[r2SCAN meta-GGA] Hf2Mn3Ir [R-3m], (10-17) surface: E_surf = 2.41 J/m^2
[r2SCAN meta-GGA] Pd4AuB [C2/c]: heat of formation = -0.23 eV atom⁻¹
[r2SCAN+rVV10] Ca4Al2Si2O11 [C2]: cell volume per atom = 10.7 Å3/atom
[r2SCAN meta-GGA] Ir3Al4 [R-3m]: net magnetic moment μ = 0.00 μB/atom
[r2SCAN+rVV10] Nd3Se4 [I-43d, #220]: cell volume per atom = 25.1 Å3/atom
[r2SCAN meta-GGA] GeNi2Sr [P6_3/mmc, #194]: resistivity–mean free path product = 11.3 10⁻¹⁶ Ω m², best-axis resistivity scaling figure of merit ρ_0 × λ = 7.8 10⁻¹⁶ Ω m², ρλ figure of merit along the least favorable axis = 96.4 10⁻¹⁶ Ω m², degree of current spin polarization (negative when minority-spin dominated) = 0.00 %
[r2SCAN meta-GGA] P6Pb2Pd21 [Fm-3m, #225], H interstitial (H_i): binding energy of an extra hydrogen atom to the host lattice = -0.40 eV, relaxation volume of one H interstitial = 4.0 Å^3, total magnetic moment of the cell with one extra H atom relative to the pristine cell = 0.00 μB
[r2SCAN meta-GGA] Ca2Ge3Pt9 [C2/c, #15]: shear modulus = 44 GPa, Young's modulus E = 122 GPa
[band alignment (HSE06, as a correction to r2SCAN+rVV10)] (110) chalcopyrite silver aluminum ditelluride surface: energy difference E_C − E(H⁺/H₂) at pH 7 (HSE06, vacuum scale) = 0.70 eV, band-edge overpotential for oxygen evolution χ(O₂) at pH 7 (HSE06) = 0.38 eV, min(HER margin, OER margin) at pH = 7 (HSE06, most stable surface) = 0.38 eV
[r2SCAN+rVV10] (001) Cs5IP2 surface [I4/mcm, #140]: ionization energy = 1.89 eV
[r2SCAN meta-GGA] CaF4Mg [C2/c, #15]: computed minimum direct band gap = 7.94 eV
[HSE06 with spin-orbit coupling where it matters, at 300 K] CdTe3Zn2 [Cc, #9]: hole density-of-states effective mass (HSE06) = 0.69 m0
[r2SCAN meta-GGA] N3Y2Zr2 [Cm, #8]: bulk elastic modulus = 160 GPa
[r2SCAN+rVV10] Pd5Se2Te8 [Cm, #8]: cell volume per atom = 23.5 Å3/atom
[r2SCAN+rVV10] orthorhombic praseodymium orthochromite: m*_DOS,e = 2.50 m0, hole DOS mass = 8.42 m0, minimum interband spacing to the next-higher band over near-edge electron states = 0.00 eV, lightest principal electron mass = 0.70 m0, electron effective mass in the heaviest direction = 1.47 m0, energy separation between the CBM and the opposite-spin conduction band edge = 0.00 eV
[r2SCAN meta-GGA] La2PRh6 [Fm-3m, #225] (remark: the magnetic order is undecided): largest site-resolved magnetic moment = 0.14 μB, J_s = 0.06 T, unsigned degree of spin polarisation at E_F = 0.00 %, energy change from FM to the most stable non-FM ordering = 1 meV per magnetic atom
[HSE06 with spin-orbit coupling where it matters, over all directions] AlO6Y3 [Cmc2_1, #36]: effective mass of electrons = 0.58 m0
[r2SCAN meta-GGA] Y2Zn3 [Cmmm]: cell volume per atom = 21.1 Å3/atom
[HSE06 hybrid DFT] Br5Cs2Mn [P4/mmm, #123]: computed minimum direct band gap = 1.62 eV
[r2SCAN meta-GGA] AuBi2Zr6 [P-62m, #189]: shear modulus = 56 GPa, Young's modulus E = 144 GPa
[optB86b-vdW] HNbTe2 [R3m, #160]: cell volume per atom = 20.3 Å3/atom
[r2SCAN meta-GGA] Ca2MnGe2O7 [P-421m], (101) surface: E_surf = 0.76 J/m^2
[r2SCAN+rVV10] Y4Se7 [P-4b2], (001) surface: E_surf = 0.64 J/m^2
[DFT-LDA] VPd15B8 [Cm]: cell volume per atom = 12.1 Å3/atom